Q: What does GGA-PBEsol give for MnFe5 (space group P2/m)?
A: The magnetic moment is 1.89 μB per atom.

Task: estimate the GGA-PBEsol result for HfZr3Cu2 (space group P4mm).
Answer: lowest optical-branch frequency at the BZ center (negative for an imaginary mode) 72.12 cm-1

Q: What does r²SCAN give for Mg3Pd4Zn2 (space group P-3m1)?
A: The calculated energy band gap is 0.00 eV.

Task: estimate the GGA-PBEsol result for NaLiSrSiO4 (space group I-4).
Answer: speed of sound (longitudinal, polycrystalline) 6.352 km s⁻¹, polycrystalline shear wave velocity 3.515 km s⁻¹ and Debye temperature from elastic constants 511.3 K

Q: What does TASK give for AgCuF6 (space group R-3) (biaxially strained by +2.4% in the (11-20) plane)?
A: The magnetic moment is 0.00 μB per atom.

Q: What does GGA-PBEsol give for Ti4GaSi (space group I422)?
A: The second-order elastic constant C33 is 262.8 GPa, the second-order elastic constant C44 is 105.1 GPa, the Poisson's ratio (Hill) is 0.250, the speed of sound (longitudinal, polycrystalline) is 6.906 km s⁻¹, the polycrystalline shear wave velocity is 3.987 km s⁻¹ and the Debye temperature from elastic constants is 527.4 K.

Q: What does rev-vdW-DF2 give for Ga3Al2AsSb4 (space group R3m) (-1.6% uniaxial strain along [0001])?
A: The DOS near EF (about ±0.2 eV) is 0.048 states/eV per atom.

Q: What does r²SCAN give for Al4SnSiS2 (space group I-4)?
A: The low-frequency dielectric constant is 13.2.

Task: estimate the HSE06 result for zincblende SiGe (space group F-43m) (+3.6% uniaxial deformation along [001], cell otherwise fixed).
Answer: calculated direct gap Eg,dir 1.986 eV, E_strain 12.61 meV atom⁻¹ and uniaxial stress (+ tensile, − compressive) 5.176 GPa

Q: What does HSE06 give for BaSrPt2Ge6 (space group Amm2) (-1.5% uniaxial strain parallel to [001])?
A: The DOS near EF (about ±0.2 eV) is 0.286 states/eV per atom.

Q: What does LDA give for Nb2V4N3 (space group C2)?
A: The DOS near EF (about ±0.4 eV) is 0.610 states/eV per atom.

Q: What does HSE06 give for MgYScPt2 (space group I-4m2) (biaxially strained by +0.5% in the (001) plane)?
A: The DOS near EF (about ±0.2 eV) is 0.511 states/eV per atom, the E_strain is 0.407 meV atom⁻¹ and the mean in-plane stress σ∥ (positive = tensile) is 0.660 GPa.

Q: What does GGA-PBEsol give for BeCu2Br3Cl (space group Cm)?
A: The formation energy is -0.73 eV atom⁻¹.

Task: estimate the HSE06 result for InAl2As2Sb (space group P3m1).
Answer: calculated direct gap Eg,dir 0.974 eV

Q: What does M11-L give for cubic boron arsenide (-1.5% uniaxial strain parallel to [001])?
A: The calculated direct gap Eg,dir is 3.585 eV.
When unstrained BAs (F-43m) is measured, the smallest direct gap is 4.12 eV (298 K, ellipsometry).

Q: What does r²SCAN give for lutetium pyrosilicate (Lu2Si2O7) (space group C2/m)?
A: The bulk modulus B is 158 GPa.

Task: estimate the vdW-DF-cx result for BaAuInGa2 (space group Imm2).
Answer: formation energy -0.57 eV atom⁻¹

Q: What does LDA give for MgSnZn2Te4 (space group C2/m)?
A: The DOS near EF (about ±0.2 eV) is 0.161 states/eV per atom.

Task: estimate the HSE06 result for Pt5GeSi3 (space group Amm2).
Answer: DOS near EF (about ±0.2 eV) 0.280 states/eV per atom

Q: What does r²SCAN give for HfNb2Ni6Ga3 (space group Immm)?
A: The formation energy is -0.43 eV atom⁻¹.

Q: What does HSE06 give for Ta2Mo3IrAl2 (space group P4mm) (remark: doubtful: it includes the strain energy of another functional's geometry)?
A: The formation energy is -0.28 eV atom⁻¹.

Task: estimate the GGA-PBEsol result for Zr3NiPdCuAl3 (space group P-6).
Answer: bulk modulus B 142 GPa

Q: What does N12 give for In2Al4Sb3As3 (space group P3m1)?
A: The formation energy is -0.06 eV atom⁻¹.

Q: What does GGA-PBEsol give for AuPbBi (space group F-43m)?
A: The bulk modulus B is 68 GPa.